{"formula": "AuAl7 intermetallic", "sg": "Fm-3m", "case": "neutral V_Al center (next to 10 Al and 2 Au), 64-atom cell", "xc": "r2SCAN-L", "remark": "doubtful", "near-Fermi-level density of states (DOS, window half-width ≈ 0.4 eV) [states/eV per atom]": 0.391}
{"formula": "CaPtAuAl2 intermetallic", "sg": "P4/nmm", "case": "neutral Au_Ca center, 30-atom cell", "xc": "HSE06", "near-Fermi-level density of states (DOS, window half-width ≈ 0.4 eV) [states/eV per atom]": 0.387}
{"formula": "Cu2Sn2As3Sb", "sg": "C2", "xc": "PBEsol", "near-Fermi-level density of states (DOS, window half-width ≈ 0.4 eV) [states/eV per atom]": 0.421}
{"formula": "Hf4C3S", "sg": "R-3m", "case": "neutral V_Hf center (3-fold site), 32-atom cell", "xc": "rev-vdW-DF2", "near-Fermi-level density of states (DOS, window half-width ≈ 0.4 eV) [states/eV per atom]": 0.146}
{"formula": "NpAl4 intermetallic", "sg": "Imma", "xc": "mBEEF", "remark": "not the ground state", "near-Fermi-level density of states (DOS, window half-width ≈ 0.4 eV) [states/eV per atom]": 1.088, "near-E_F spin polarization [%]": 63.35, "maximum site-projected spin moment [μ_B]": 3.795}
{"formula": "Sr2Pt4AlSi3", "sg": "P-4m2", "case": "neutral Al-on-Sr antisite, 30-atom cell", "xc": "mBEEF", "near-Fermi-level density of states (DOS, window half-width ≈ 0.4 eV) [states/eV per atom]": 0.443}
{"formula": "Co2AgCu intermetallic", "sg": "I4/mmm", "xc": "r2SCAN", "near-Fermi-level density of states (DOS, window half-width ≈ 0.4 eV) [states/eV per atom]": 0.564, "near-E_F spin polarization [%]": -52.35, "maximum site-projected spin moment [μ_B]": 2.026}
{"formula": "SrMgInAl2 intermetallic", "sg": "Imm2", "xc": "mBEEF", "near-Fermi-level density of states (DOS, window half-width ≈ 0.4 eV) [states/eV per atom]": 0.247}
{"formula": "Pt5Ag3 intermetallic", "sg": "Cmmm", "case": "neutral Pt_Ag center (next to 4 Ag and 8 Pt), 32-atom cell", "xc": "r2SCAN+SOC", "near-Fermi-level density of states (DOS, window half-width ≈ 0.4 eV) [states/eV per atom]": 0.824}
{"formula": "Ba2Ag3In4Ga intermetallic", "sg": "C222", "case": "Mg_In center (site 3 of 3), 1 in 12", "xc": "LDA", "near-Fermi-level density of states (DOS, window half-width ≈ 0.4 eV) [states/eV per atom]": 0.546}
{"formula": "titanium niobium nitride (TiNb2N3)", "sg": "P-6m2", "xc": "PBEsol", "near-Fermi-level density of states (DOS, window half-width ≈ 0.4 eV) [states/eV per atom]": 0.438}
{"formula": "WAl12 intermetallic", "sg": "Im-3", "case": "Ti_W center, 1 in 4", "xc": "PBEsol", "near-Fermi-level density of states (DOS, window half-width ≈ 0.4 eV) [states/eV per atom]": 0.412}
{"formula": "diiron silicide (Fe2Si)", "sg": "P-3m1", "case": "Nb_Fe center (next to 2 Fe and 6 Si), 1 in 24", "xc": "PBEsol", "near-Fermi-level density of states (DOS, window half-width ≈ 0.4 eV) [states/eV per atom]": 0.731, "near-E_F spin polarization [%]": 10.90, "total spin moment per cell [μ_B]": 25.05, "maximum site-projected spin moment [μ_B]": 2.564}
{"formula": "orthorhombic CaVO3", "sg": "Pnma", "case": "Bi substituting for Ca, 1 in 8", "xc": "GAM", "near-Fermi-level density of states (DOS, window half-width ≈ 0.4 eV) [states/eV per atom]": 0.441, "near-E_F spin polarization [%]": 92.75, "maximum site-projected spin moment [μ_B]": 1.195}
{"formula": "barium iridium platinum germanide (Ba2IrPt3Ge4)", "sg": "P-4m2", "case": "neutral Pt_i center, 30-atom cell", "xc": "r2SCAN", "near-Fermi-level density of states (DOS, window half-width ≈ 0.4 eV) [states/eV per atom]": 0.452}
{"formula": "zirconium platinum antimonide (Zr6PtSb2)", "sg": "P31m", "case": "In_Sb center, 1 in 12", "xc": "r2SCAN+SOC", "near-Fermi-level density of states (DOS, window half-width ≈ 0.4 eV) [states/eV per atom]": 0.704}
{"formula": "NbPt12Al3 intermetallic", "sg": "P4/mmm", "case": "neutral V_Pt center (site 4 of 5), 32-atom cell", "xc": "r2SCAN-L", "near-Fermi-level density of states (DOS, window half-width ≈ 0.4 eV) [states/eV per atom]": 0.465}
{"formula": "Zr4Rh4In3Ga", "sg": "Imm2", "xc": "PBEsol", "near-Fermi-level density of states (DOS, window half-width ≈ 0.4 eV) [states/eV per atom]": 0.722, "isotropic shear modulus μ (Hill approximation) [GPa]": 35.37, "Hill Young's modulus E_H [GPa]": 98.14, "maximum zone-centre phonon frequency ω_max of the modelled cell [cm-1]": 231.9, "energy of mixing ΔE_mix (reference states: ZrRhGa and ZrRhIn, both in space group P-6m2) [meV per atom]": 7.138, "Hill-averaged Poisson ratio": 0.387}
{"formula": "Ta8Zn intermetallic", "sg": "I4/mmm", "xc": "HSEsol", "near-Fermi-level density of states (DOS, window half-width ≈ 0.4 eV) [states/eV per atom]": 0.737}
{"formula": "La3Pd2Ag intermetallic", "sg": "R-3c", "case": "neutral La_Ag center, 24-atom cell", "xc": "HSE06", "near-Fermi-level density of states (DOS, window half-width ≈ 0.4 eV) [states/eV per atom]": 0.750}
{"formula": "Ti5Ga11 intermetallic", "sg": "P4mm", "case": "Nb_Ti center (site 5 of 5), 20% Nb", "xc": "HISS", "near-Fermi-level density of states (DOS, window half-width ≈ 0.4 eV) [states/eV per atom]": 0.242}
{"formula": "vanadium diselenide (VSe2)", "sg": "P-6m2", "case": "As_Se center (site 1 of 4), 1 in 24", "xc": "MS0", "near-Fermi-level density of states (DOS, window half-width ≈ 0.4 eV) [states/eV per atom]": 0.260, "near-E_F spin polarization [%]": 62.43, "total spin moment per cell [μ_B]": 13, "maximum site-projected spin moment [μ_B]": 1.367}
{"formula": "CaMgIn", "sg": "P31m", "case": "neutral Mg vacancy, 27-atom cell", "xc": "PBEsol", "near-Fermi-level density of states (DOS, window half-width ≈ 0.4 eV) [states/eV per atom]": 0.627}
{"formula": "scandium hafnium platinum silicide (ScHfPt4Si2)", "sg": "Amm2", "case": "Ge_Si center (next to 3 Hf and 6 Pt), 12.5% Ge", "xc": "PBEsol", "near-Fermi-level density of states (DOS, window half-width ≈ 0.4 eV) [states/eV per atom]": 0.335}
{"formula": "Mg3Cu2In2", "sg": "P2/m", "xc": "r2SCAN", "near-Fermi-level density of states (DOS, window half-width ≈ 0.4 eV) [states/eV per atom]": 0.311}
{"formula": "tungsten molybdenum carbide (WMoC)", "sg": "P-3m1", "case": "neutral V_C center, 24-atom cell", "xc": "r2SCAN+SOC", "near-Fermi-level density of states (DOS, window half-width ≈ 0.4 eV) [states/eV per atom]": 0.455}
{"formula": "scandium hafnium nitride (Sc2Hf2N3)", "sg": "P-1", "xc": "BLYP", "near-Fermi-level density of states (DOS, window half-width ≈ 0.4 eV) [states/eV per atom]": 0.329}
{"formula": "Sr2Au7Zn intermetallic", "sg": "P-4m2", "case": "neutral V_Au center (site 2 of 5), 30-atom cell", "xc": "PBEsol", "near-Fermi-level density of states (DOS, window half-width ≈ 0.4 eV) [states/eV per atom]": 0.371}
{"formula": "scandium niobium silicide (Sc2NbSi2)", "sg": "P4/mbm", "case": "Hf_Nb center, 1 in 6", "xc": "HSE06", "near-Fermi-level density of states (DOS, window half-width ≈ 0.4 eV) [states/eV per atom]": 0.578}
{"formula": "titanium selenide (Ti5Se4)", "sg": "I4/m", "case": "La_Ti center (7-fold site), 20% La", "xc": "HISS", "near-Fermi-level density of states (DOS, window half-width ≈ 0.4 eV) [states/eV per atom]": 0.545}
{"formula": "titanium tantalum vanadium carbide (TiTa2V3C3)", "sg": "P3m1", "case": "N_C center (site 2 of 3), 8.33% N", "xc": "PBEsol", "near-Fermi-level density of states (DOS, window half-width ≈ 0.4 eV) [states/eV per atom]": 0.638}
{"formula": "Sr5Au2Ag", "sg": "Fmmm", "case": "Ni substituting for Au, 1 in 8", "xc": "PBEsol", "near-Fermi-level density of states (DOS, window half-width ≈ 0.4 eV) [states/eV per atom]": 0.636}